Computed values

[r2SCAN meta-GGA] Co1 O4 Rh2 in Fd-3m: conduction-band effective mass = 0.55 mₑ
[PET-OMat-S+D3(BJ) (machine-learned potential)] Ge1 N4 Sn2 in Pm (remark: without LO-TO splitting): highest Γ-point phonon frequency = 813 1/cm
[DFT (PBE)] CaTa2O6 in P42/mnm, +2.4% biaxial strain in the (100) plane, other dimensions held (remark: doubtful): total energy per atom referenced to zero strain = 17.44 meV per atom
[r2SCAN meta-GGA] Au1 N3 Si2 in Cmc21, biaxial ε_∥ = +2.4%, (100) plane: lattice constant a = 9.417 Å, b = 5.714 Å, lattice parameter c = 5.127 Å, density ρ = 7.106 g/cc, avg. NN distance r_NN = 1.825 Å, shortest Si nearest-neighbour distance = 1.754 Å